Simulation summary

Formula, Space group, System, Method, Remark, Result
RuWN2, No. 25, -, RPBE, -, cell volume per atom 11 Å^3/atom
HfO2, Pbcn, at 6 GPa, r²SCAN, -, electron effective mass 1.06 m0
NbTa2C3, No. 71, -, MACE-MPA-0 (machine-learned potential), without LO-TO splitting, top zone-centre optical mode 627 cm⁻¹
SrBa3Te4, No. 221, -1% [110] uniaxial strain, PBEsol, -, crystallographic density Dx 5.195 g/cm3; mean NN distance 3.427 angstrom; shortest Ba–neighbor distance in the first coordination shell 3.427 angstrom; largest Ba–ligand distance in the first coordination shell 3.436 angstrom; average transverse strain 0.314 %
Ga2SeS, No. 187, -, PBE+D3, -, cell volume per atom 24 Å^3/atom
Pb2Bi2O7, No. 227, -, r²SCAN, -, ΔHf -1.1 eV/atom
Pb2HfTiO6, I4mm, -, PBEsol+U, -, cell volume per atom 13 Å^3/atom
Ti3C2Ge, No. 194, (0001) plane strained biaxially by +1.5%, MACE-MPA-0 (machine-learned potential), -, E_strained − E_unstrained 7.154 meV per atom; mean biaxial stress (tension positive) 5.986 GPa